r²SCAN+rVV10 predicts that SiTeO₅ in P2₁ has a V/N of 11.9 Å³ per atom.

r2SCAN predicts that LaCr3 in I4/mmm has a V/N of 18.6 Å³ per atom.

r2SCAN predicts that Mo2Rh15Pd in P-6m2 has a V/N of 13.9 Å³ per atom.

r2SCAN gives Sr2LaScO5 in Pm a V/N of 15.8 Å³ per atom.